[RPBE + harmonic transition-state theory on rescaled rev-vdW-DF2 geometries and vibrations] near-surface F migration away from the bulk at stepped Ir(211), 4 F adatoms per cell (5.5 nm⁻²), the most weakly bound one resurfacing from its preferred site at most 2.15 Å deep to its preferred surface site while the rest remain adsorbed (remark: not checked against measurements; a host atom moved far off its site; metastable, as a structure with a displaced host atom lies lower; the saddle leads to a state with a displaced host atom): log₁₀ rate constant (s⁻¹) at 200 °C = 12.1, log₁₀ rate constant (s⁻¹) at 300 °C = 12.2, log₁₀ rate constant (s⁻¹) at 400 °C = 12.3
[RPBE + harmonic transition-state theory on rescaled rev-vdW-DF2 geometries and vibrations] inward diffusion of H at the Rh(100) surface, the most weakly bound atom of an adsorbed layer of 10.4 H atoms/nm² (6 per cell), with the others left on the surface, from its most stable site on the surface to that up to 2.15 Å deep, no tunneling (remark: not checked against measurements; the saddle leads to a state with another adatom moved): log₁₀ rate constant (s⁻¹) at 200 °C = 2.4, log₁₀ rate constant (s⁻¹) at 300 °C = 4.2, log₁₀ rate constant (s⁻¹) at 400 °C = 5.5
[transition-state theory on r²SCAN+rVV10] amorphous SiBCN with 8% H (modelled as Si28B24N54C8H10), reaction B-C + CH3OH → B-OCH3 + H-C of one molecule with one B-C bond, at one 1.6 Å bond picked as typical, with the attacked B bonded to 2 N and 1 C, and the leaving C to 2 B and 2 Si at angles of 92°, 118° and 121° to the bond (remark: not checked against measurements; the glass is a bond-switching model; other bonds change too; this glass's gap and easiest reactions may be those of defects; may be several orders of magnitude too high; includes the molecule's move from another atom, where it may react more easily; no tunnelling or back reaction): log10 of the rate constant in s⁻¹ from the pre-reaction complex at 25 °C = -44.4
[RPBE + harmonic transition-state theory on rescaled rev-vdW-DF2 geometries and vibrations] near-surface N migration away from the bulk at stepped Mo(321), adsorbed nitrogen at 5.4 atoms per nm² (3 per cell), only the most loosely bound atom below the surface, moving from its most favorable site between 2.15 and 4.3 Å deep to the most favorable one at most 2.15 Å deep (remark: not checked against measurements; a whole plane shifted sideways, so it may depend on the slab's size): log₁₀ rate constant (s⁻¹) at 200 °C = 1.7, log₁₀ rate constant (s⁻¹) at 300 °C = 3.7, log₁₀ rate constant (s⁻¹) at 400 °C = 5.1
[rev-vdW-DF2 + harmonic transition-state theory] outward hopping of S at the Si termination of NiSi2(111), S coverage 2.0 nm⁻², lowest-energy subsurface site (depth ≤ 2.58 Å) → lowest-energy adsorption site (remark: not checked against measurements; a host atom moved far off its site; metastable, as a structure with a displaced host atom lies lower; the saddle leads to a state with a displaced host atom): log₁₀ rate constant (s⁻¹) at 200 °C = 12.1, log₁₀ rate constant (s⁻¹) at 300 °C = 12.3, log₁₀ rate constant (s⁻¹) at 400 °C = 12.4
[transition-state theory on r²SCAN+rVV10] InGaZnO4 in non-crystalline form, reaction Zn-O + CH3OH → Zn-OCH3 + H-O of one molecule with one Zn-O bond, single site picked for low TS energy, d(Zn–O) = 1.97 Å, attacked Zn coordination 4 O, leaving O coordination 2 Zn + 2 In, angles to the bond at that O = 84°, 113°, 166° (remark: not checked against measurements; a learned potential made the glass; other bonds change too; may be several orders of magnitude too high; the search is unsure in glasses with a metal; the highest of 2 saddles; includes the molecule's move from another atom, where it may react more easily; rough, as the saddle's unstable mode wasn't resolved; a higher saddle may lie on the way; no tunnelling or back reaction): log10 of the rate constant in s⁻¹ from the pre-reaction complex at 25 °C = 11.9
[BEEF-vdW + harmonic transition-state theory on rescaled rev-vdW-DF2 geometries and vibrations] inward migration of atomic oxygen at the (10-11) surface of ruthenium, most weakly bound O adatom at a coverage of 15.1 atoms/nm² (10 per cell), the rest remaining adsorbed, from its most stable surface site to its most stable subsurface site within 2.15 Å of the surface (remark: not checked against measurements; a lower route may have been missed; the highest saddle may be that of a move along the surface): log₁₀ rate constant (s⁻¹) at 200 °C = -10.7, log₁₀ rate constant (s⁻¹) at 300 °C = -6.6, log₁₀ rate constant (s⁻¹) at 400 °C = -3.7
[RPBE + harmonic transition-state theory on rescaled rev-vdW-DF2 geometries and vibrations] inward diffusion of O at the Si/Ti-terminated TiSi(210) surface, axes b < c < a, the most weakly bound atom of an adsorbed layer of 5.1 O atoms/nm² (5 per cell), with the others left on the surface, from its most stable site on the surface to that up to 2.15 Å deep (remark: not checked against measurements; the saddle leads to a state with a displaced host atom): log₁₀ rate constant (s⁻¹) at 200 °C = -7.5, log₁₀ rate constant (s⁻¹) at 300 °C = -3.9, log₁₀ rate constant (s⁻¹) at 400 °C = -1.4
[transition-state theory on r²SCAN+rVV10] silicon-rich hydrogenated amorphous silicon nitride (SiN:H) with 13% H (modelled as Si52N56H16), reaction Si-Si + NH3 → Si-NH2 + H-Si of one molecule with one Si-Si bond, at one 2.37 Å bond picked as typical, with the attacked Si bonded to 2 N and 2 Si, and the leaving Si to 1 H, 2 N and 1 Si at angles of 100°, 114° and 119° to the bond (remark: not checked against measurements; the glass is a bond-switching model; other bonds change too; may be several orders of magnitude too high; the highest of 2 saddles; a higher saddle may lie on the way; no tunnelling or back reaction): log10 of the rate constant in s⁻¹ from the pre-reaction complex at 25 °C = -45.2, log₁₀ k_eff (effective rate per bond in s⁻¹, equilibrium with 1 bar gas, 25 °C) = -45.2
[r²SCAN+rVV10 + harmonic transition-state theory on rescaled rev-vdW-DF2 geometries and vibrations] inward diffusion of C at the ferromagnetic Co(0001) surface, 2.1 C atoms/nm², from its most stable site on the surface to that up to 2.15 Å deep (remark: the same calculation in rev-vdW-DF2 missed its lab check): log₁₀ rate constant (s⁻¹) at 200 °C = -1.2, log₁₀ rate constant (s⁻¹) at 300 °C = 1.2, log₁₀ rate constant (s⁻¹) at 400 °C = 3.0
[rev-vdW-DF2 + harmonic transition-state theory] outward hopping of N at the Sc termination of ScSi(010), axes c < a < b, 1.7 N atoms/nm², from its most stable site 2.15 to 4.3 Å deep to that up to 2.15 Å deep (remark: not checked against measurements; run without spin, though it may be magnetic): log₁₀ rate constant (s⁻¹) at 200 °C = 1.2, log₁₀ rate constant (s⁻¹) at 300 °C = 3.2, log₁₀ rate constant (s⁻¹) at 400 °C = 4.7
[rev-vdW-DF2 + harmonic transition-state theory] inward migration of atomic sulfur at the (0001) surface of titanium, 1.9 S atoms/nm², from the lowest-energy site within 2.15 Å below the surface to the lowest-energy site at a depth of 2.15–4.3 Å (remark: not checked against measurements; magnetic, but relaxed without spin): log₁₀ rate constant (s⁻¹) at 200 °C = -1.4, log₁₀ rate constant (s⁻¹) at 300 °C = 1.1, log₁₀ rate constant (s⁻¹) at 400 °C = 2.8